DFT results

Formula & Symmetry & System & Theory & Result \\
\hline
La2ScZrAs4 & P2/m & neutral Zr vacancy, 32-atom cell & HSEsol & DOS near EF (about ±0.4 eV) 0.165 states/eV per atom \\
CoWP₂ & P6₃/mmc, #194 & - & r2SCAN meta-GGA & lattice constant a 3.289 Å; unit-cell parameter c 11.16 Å \\